Formula & Case & Functional & Remark & Result \\
\hline
clean α-Al2O3(0001) & F atom (in C2H6FSi; bonded to Si, and to Al of the surface) of reacted SiMe3F (split into C2H6FSi (on Al and O) and CH3 (on Al)), adsorbed at an areal density of 0.73/nm² & r2SCAN ΔSCF on r2SCAN+rVV10 geometries & its lab check passed, but had no case like this; other products may be lower & F 1s XPS peak position on a binding-energy scale zeroed at the adsorbate-free surface's vacuum level and calibrated with one measured line 692.79 eV \\
hydroxylated m-HfO2(-111) with terminal and bridging OH coverages of 2.3 and 2.3 nm⁻² & F atom (bonded to B) of intact adsorbed BF3, adsorbed at an areal density of 0.76/nm² & PBEsol ΔSCF on r2SCAN+rVV10 geometries & its lab check passed, but had no case like this & F 1s XPS peak position on a binding-energy scale zeroed at the adsorbate-free surface's vacuum level and calibrated with one measured line 691.42 eV \\
clean Si(100)-p(2×2) with buckled dimers & F atom (bonded to C; one of 6 alike) of intact adsorbed hexafluoroacetylacetone (enol), adsorbed at an areal density of 0.85/nm² & HSE06 ΔSCF on r2SCAN+rVV10 geometries & its lab check passed, but had no case like this & F 1s XPS peak position on a binding-energy scale zeroed at the adsorbate-free surface's vacuum level and calibrated with one measured line 693.07 eV \\
pristine ruthenium (0001) substrate & F atom (in F5Mo; bonded to Mo) of the adsorbed product of the step MoF6 → MoF5* + F*, adsorbed at an areal density of 0.99/nm² & PBEsol ΔSCF on r2SCAN+rVV10 geometries & its lab check passed, but had no case like this; the product may have lower forms & E_B(F 1s) (E_F = 0, calibrated to one experimental line) 683.98 eV \\
amorphous SiO2 after drying, with 1.4 free OH/nm² and exposed, strained Si centers & F atom (in ClF; bonded to Cl) of reacted ClF3 (split into ClFO (with O from the slab, with no bond to the surface) and 2 × F (on Si)), adsorbed at an areal density of 0.69/nm² & PBEsol ΔSCF on r2SCAN+rVV10 geometries & its lab check passed, but had no case like this; one small patch, and a learned potential made the glass; the surface is metastable, as it has a lower form; other products may be lower; less sure, as electrons probably drifted into a level that the hole pulls down & F 1s XPS peak position on a binding-energy scale zeroed at the adsorbate-free surface's vacuum level and calibrated with one measured line 692.58 eV \\